At the HSE06 on r²SCAN geometries level, an O atom (bonded to 3 In and 1 Zn; 3.63 Å from the defect) at an O vacancy (charge +2; the missing O was bonded to 1 In and 4 Zn; nearest metals Zn at 2.0 Å, Zn at 2.0 Å, In at 2.3 Å, Zn at 2.8 Å and Zn at 2.9 Å) in a-In-Zn-O (cation ratio In:Zn = 1:3) (remark: such values missed their lab check; a learned potential made the glass; the sign means little, as η is near 1) shows an oxygen-17 quadrupolar coupling C_Q of 1.76 MHz. At the HISS level, Ge_In defect near the interface between amorphous HfO2 and the amorphous In2O3 beneath it (3.1 Å into the a-In2O3 from interface 1) (remark: one site in one model; a metastable level in HSE06; the glass itself may hold the carrier; includes a wider rearrangement of the stack; the same calculation in HSE06 missed its lab check) shows a thermodynamic charge-state transition energy (+3/+2) measured from the valence band top of amorphous In2O3 of 2.61 eV. According to r²SCAN+rVV10, NH2 adsorbed on TiN(111) with a full monolayer of NH at the next N lattice sites (coverage 1.08 per nm², reacted: NH3 (with H from the surface, unbound)) (remark: not checked against measurements; an idealized termination; other products may be lower) has a reactive adsorption energy from the gas (negative if exothermic) of -2.29 eV. According to r²SCAN+rVV10, Zr(NMe2)4 adsorbed on bare rutile SnO2(110) (0.78 intact molecules per nm²) (remark: the gap nearly closes, so it's sensitive to the cell and method) has a shortest interfacial Zr-O bond, adsorbate Zr to substrate O of 2.12 Å, a shortest interfacial N-Sn bond, adsorbate N to substrate Sn of 2.23 Å, a largest change in d(Zr–N) from the free to the adsorbed molecule of 0.327 Å, a largest change in d(C–N) from the free to the adsorbed molecule of 0.043 Å and a largest change in d(C–H) from the free to the adsorbed molecule of -0.024 Å. According to binary-encounter-Bethe (BEB) theory on Hartree-Fock orbitals with an ωB97M-V threshold, gaseous C3F3 (name: trifluoropropargyl radical) (remark: not checked against measurements) has a total ionisation cross section σ_ion for 70 eV electrons of 6.92 Å², a total ionisation cross section σ_ion for 100 eV electrons of 7.31 Å², a total ionisation cross section σ_ion for 200 eV electrons of 6.55 Å², a total ionisation cross section σ_ion for 500 eV electrons of 4.25 Å² and a total ionisation cross section σ_ion for 1000 eV electrons of 2.69 Å². At the r²SCAN+rVV10 level, a vacant O site near the boundary between HfO2/SiO2 and a Si0.75Ge0.25(001) layer constrained to the in-plane Si lattice constant (0.3 Å into the Si0.75Ge0.25 from interface 1, the upper (001) face of Si0.75Ge0.25 against SiO2, total charge 0, reaction: Si-Si + NH3 → Si-NH2 + H-Si) (remark: one path at one site in one model; not checked against measurements) shows an energy of the reaction-path starting point relative to the neutral site and NH3 at infinite separation of -2.12 eV, an apparent activation energy relative to the separated neutral site and gas-phase NH3 of 1.64 eV and a relative energy of the final state (zero: separated neutral site and NH3 gas molecule) of 0.30 eV. According to transition-state theory on r²SCAN+rVV10 (no better than guessing on published processes), the initial uptake of Ge2H6 with no inhibitor on bare Ge(100), with buckled dimers (p(2×2)) versus amorphous SiO2 with 4.1 OH per nm² (precursor at 10 Pa) (remark: this method missed its lab check on sticking probabilities; first steps on ideal surfaces, not a film's selectivity; one patch of a glass that a learned potential made; the limits are for a further step that takes 1 s or no time; the slab has a lower form; this approach missed its lab check on selectivity; uptake on bare Ge may be too low) has a lower bound for the base-10 logarithm of the ratio of uptake rates on clean, unterminated Ge versus SiO2 at 400 °C of 10.4, a lower bound for the base-10 logarithm of the ratio of uptake rates on clean, unterminated Ge versus SiO2 at 500 °C of 7.7, a lower bound for the base-10 logarithm of the ratio of uptake rates on clean, unterminated Ge versus SiO2 at 600 °C of 5.5, a high end of the range of log10(rate of uptake on adsorbate-free Ge / rate on SiO2) at 400 °C of 12.2, a high end of the range of log10(rate of uptake on adsorbate-free Ge / rate on SiO2) at 500 °C of 10.9 and a high end of the range of log10(rate of uptake on adsorbate-free Ge / rate on SiO2) at 600 °C of 9.9. At the ωB97X-D3(BJ) level, the gas-phase abstraction reaction of AlCl3 with SiCl3 to give AlCl2 and SiCl4 shows a bond length r(Al–Cl) (reactant 1, reacting bond) of 2.07 Å, a BO_Mayer(Al–Cl) of the reacting bond in reactant 1 of 1.27 and an atomic charge of Al in the first reactant from Hirshfeld population analysis of 0.54 e. At the r²SCAN level, diffusion of the W vacancy along the coincidence interface of tetragonal WSi2(110) with N-terminated TiN(111) (4:9 supercell match, relative rotation 0.2°, with the strain (1.2% and 0.4%) applied to TiN) (remark: this method missed its lab check; an idealized interface) shows a migration barrier along [-111] of 4.46 eV, an activation energy for in-plane migration normal to [-111] of 7.13 eV, a lowest-direction migration energy relative to bulk of -1.94 eV and a migration barrier in the easiest direction minus the bulk's, plus the segregation energy of -4.81 eV. At the r²SCAN+rVV10 level, the reaction Si-O + HF → Si-F + H-O of one molecule with one Si-O bond in a-SiO2 (IS, molecule beside a single 1.62 Å bond chosen for low ETS, 4 O around the attacked Si and 2 Si around the leaving O, whose other bond lies at 128° to this one) (remark: a learned potential made the glass) shows an interatomic distance from the attacked Si center to the leaving-group O of 1.62 Å, a distance between the attacked Si and the F of the molecule of 2.96 Å, a distance of the transferred hydrogen atom from the molecule's fluorine atom of 0.95 Å and a separation between the departing oxygen and the hydrogen being transferred of 3.68 Å. According to PBE0-D3(BJ), the gas-phase reaction InMe2(NH2) → InMe(NH2) + Me has a reactant In-C distance to the leaving group of 2.149 Å, a total bond order to the leaving ligand (Wiberg-Mayer analysis) of 0.86, a relaxed stretching force constant of the bond being broken of 194 N/m, a net Bader charge on the leaving group in the reactant of -0.38 e and an electronic bond dissociation energy without fragment relaxation of 307 kJ/mol. According to ωB97X-D3(BJ), gaseous Rh(PF3)3 (name: tris(trifluorophosphine)rhodium) has a stockholder (Hirshfeld) charge on Rh of 0.00 e, a least positive Hirshfeld charge on one trifluorophosphine ligand of -0.01 e, a most positive Hirshfeld charge on one trifluorophosphine ligand of 0.02 e, a Hirshfeld spin density on Rh of 0.67, a lowest Hirshfeld spin population on one trifluorophosphine ligand of 0.10 and a highest Hirshfeld spin population on one trifluorophosphine ligand of 0.12. At the rev-vdW-DF2 level, near-surface diffusion of O away from the bulk in Co/Si-terminated CoSi(100) (O areal density 1.3 nm⁻², from the energetically preferred site 2.15–4.3 Å below the surface to that in the top 2.15 Å) (remark: not checked against measurements; a lower route may have been missed) shows an effective barrier for the overall process, ZPE not included of 0.80 eV, a shift in activation energy due to zero-point vibrations of -0.04 eV and a pre-exponential factor k0 of the rate coefficient at 300 °C of 1.1e+13 s⁻¹. At the r²SCAN ΔSCF on r²SCAN+rVV10 geometries level, a surface Ir atom (bonded to 2 H and 9 Ir; level with the adsorbate-free surface's top heavy atom) beside reacted trisilylamine (split into H3NSi3 (on Ir) and 6 × H (on Ir)) on adsorbate-free Ir(111) (adsorbed at a surface density of 0.98 × 10¹⁴ per cm²) (remark: its lab check passed, but had no case like this; other products may be lower) shows a BE(Ir 4f7/2) relative to the Fermi edge with single-line experimental calibration of 60.34 eV, a XPS chemical shift of Ir 4f7/2 from the substrate component of -0.47 eV, an initial-state component of the Ir 4f7/2 binding energy shift with respect to the substrate line of -0.48 eV and an Ir 4f7/2 core-level shift from the substrate line (final-state part only) of 0.01 eV. At the LAK ΔSCF on r²SCAN geometries level, an O atom (neighbours Zn at 1.92 Å (which has 4 O), Zn at 2.02 Å (4 O), In at 2.13 Å (6 O), Zn at 2.45 Å (5 O); 2.28 Å from the defect) at an O vacancy (charge 0; the missing O was bonded to 1 In and 3 Zn; nearest metals In at 1.5 Å, Zn at 1.7 Å, Zn at 2.4 Å, Zn at 2.4 Å and In at 3.4 Å) in a-In-Zn-O (cation ratio In:Zn = 1:1) (remark: not checked against measurements; a learned potential made the glass) shows an O 1s XPS binding energy shift vs. the mean over O atoms in the defect-free film of -0.50 eV. At the r²SCAN+rVV10 level, the reaction N-H* + Ru(EtCp)(NC4H4) → N-Ru(EtCp)* + pyrrole (Ru(EtCp)(NC4H4) = (ethylcyclopentadienyl)(pyrrolyl)ruthenium) on OH/NH-covered β-Si3N4(0001), with 6.0 OH nm⁻² and 6.0 NH nm⁻² (surface cell area 1.50 nm²) (remark: this method missed its lab check on barriers; a higher saddle may lie on the way; other bonds change too; the saddle may be that of another motion; the slab has a lower form) shows an energy barrier with respect to the adsorbed state of 1.56 eV and an ETS relative to the separated reactants of 0.50 eV. At the PBE0-D3(BJ) level, the gas-phase reaction MoI4 → MoI3 + I shows a bond dissociation energy at 298 K (as an enthalpy) of 221.4 kJ/mol and a reaction entropy at 298 K and 1 bar of 145 J/(mol K). According to LAK, rutile niobium dioxide (No. 136) (r2SCAN-optimized geometry) (remark: the lattice has imaginary phonons at 295 K in one or more functionals) has an areal ballistic conductance for transport normal to the (001) plane of 0.900 ×10¹⁵ S/m², an areal ballistic conductance for transport normal to the (100) plane of 0.418 ×10¹⁵ S/m², an areal ballistic conductance for transport normal to the (110) plane of 0.405 ×10¹⁵ S/m², an areal ballistic conductance for transport normal to the (101) plane of 0.832 ×10¹⁵ S/m² and an areal ballistic conductance for transport normal to the (111) plane of 0.783 ×10¹⁵ S/m². At the r²SCAN+rVV10 level, the reaction F* + H* → HF(g) (recombinative desorption) at an atom of a step's edge and a top atom bonded to it (Si-F and C-H) on otherwise H-covered 4H-SiC(000-1) with bilayer steps (2.62 nm² cell) (remark: the saddle may be that of another motion) shows a ΔZPE‡ of -0.08 eV. At the PBE0-D3(BJ) level, gaseous [V(NHMe)4]2 (remark: a ground state's spin is unsure) shows an electric dipole moment of 0.17 D, a HOMO eigenvalue of -5.55 eV, a computed HOMO–LUMO gap of 4.50 eV, a zero-point vibrational energy of 1144.7 kJ/mol, a standard-state entropy at 298 K of 763 J/(mol K) and a harmonic wavenumber of the most intense infrared absorption of 2990 cm-1. At the r²SCAN-D4//ωB97X-D3(BJ) level, Br atom loss from gaseous SiClBr2 to form SiClBr (remark: not checked against measurements) shows a bond cleavage energy at 0 K of 2.48 eV. At the r²SCAN with HSE06 band edges level, C(O) in B-niobium(V) oxide (No. 15) (at the 8f Wyckoff position with 2 Nb nearest neighbors averaging 1.94 Å, under the most favorable growth conditions for the defect, Δμ_C = 0 eV and Δμ_O = -3.19 eV with respect to the pure elements) (remark: a lower state may be missing; not checked against measurements) shows a defect formation energy at the valence band maximum (q = -2) of 10.84 eV. At the HISS level, a threefold-coordinated Ge with two O and one Ge neighbours and an unpaired dangling bond, near the GeO2/Ge(001) interface (model 2) (1.1 Å into the amorphous GeO2 from interface 1, total charge 0, reaction: Ge• + HF → Ge-F + H) (remark: one path at one site in one model; an end point may not be fully relaxed; the path dips below its start; not checked against measurements) shows a reaction energy, ΔE of 0.99 eV. At the r²SCAN level, a free-standing 1.26 nm diameter [100] nanowire of Mo (molybdenum) (No. 229) (25 atoms per period) (remark: this method missed its lab check on elements' work functions) shows a work function of 4.18 eV.